{"compound": "Cu7Zn4Si", "space_group": "P-1", "method": "DFT (r2SCAN)", "D_calc [g/cm^3]": 8.36, "formation energy ΔEcp relative to the most competing phases [meV/atom]": 35, "cohesive energy [eV/atom]": 3.22, "DOS(EF) [per eV per atom]": 0.24}
{"compound": "CrGeO4", "space_group": "I4_1md", "method": "r2SCAN+U", "D_calc [g/cm^3]": 5.56, "formation energy ΔEcp relative to the most competing phases [meV/atom]": 23, "DOS(EF) [per eV per atom]": 0.04}
{"compound": "Ti3VAl2N2", "space_group": "P3m1", "method": "DFT (r2SCAN)", "modulus of rigidity [GPa]": 131, "E [GPa]": 310}
{"compound": "RbC4O3N2H4Br", "space_group": "P2_1/c", "method": "DFT (r2SCAN)", "D_calc [g/cm^3]": 2.40, "formation energy ΔEcp relative to the most competing phases [meV/atom]": 81, "cohesive energy [eV/atom]": 4.77}
{"compound": "MgAl2GeN4", "space_group": "I-42m", "system": "(110) slab", "method": "HSE06, as a correction to r2SCAN", "remark": "from the mean of two faces 0.8 eV apart", "EA (HSE06) [eV]": 1.92, "HSE06 ionisation potential (IP) for the lowest-energy facet [eV]": 6.65}
{"compound": "Mg6Ni16Ge7", "space_group": "Fm-3m", "system": "(331) slab, ISPIN = 1", "method": "DFT (r2SCAN)", "surface energy σ [J/m²]": 1.68}
{"compound": "Ag2CdSnSe3S", "space_group": "Cm", "system": "(010) slab", "method": "the study of adsorption in HSE06 (starting from r2SCAN+rVV10's structures)", "remark": "at this coverage", "hybrid-DFT (HSE06) adsorption energy for *H [eV]": 0.70}
{"compound": "Mg2ZnS3", "space_group": "Cmc2_1", "system": "point defect Vac_Zn^{0}", "method": "DFT (r2SCAN)", "total magnetic moment change ΔM upon vacancy formation [Bohr magnetons]": 0.00}
{"compound": "ScTi7Nb8C16", "space_group": "P-1", "method": "DFT (r2SCAN)", "volume per atom [Å3/atom]": 10.8}
{"compound": "SrCaSn", "space_group": "Pnma", "method": "DFT (r2SCAN)", "splitting between the spin-up and spin-down conduction band minima [eV]": 0.00, "energy separation to the next conduction band at the CBM [eV]": 0.85, "minimum energy spacing between the highest and second-highest valence bands near the band edge [eV]": 0.19, "effective hole mass mh* along the direction of smallest mass [m₀]": 0.23, "hole effective mass in the heaviest direction [m₀]": 1.97, "magnitude of the exchange splitting of the valence band edge [eV]": 0.00}
{"compound": "orthorhombic Y2TiO5", "space_group": "Pnma", "method": "DD-r2SCANH with spin-orbit coupling", "Eg^dir − Eg (DD-r2SCANH) [eV]": 0.14}
{"compound": "TbAg8Al4", "space_group": "I4/mmm", "system": "(101) slab", "method": "DFT (r2SCAN)", "surface energy σ [J/m²]": 1.15}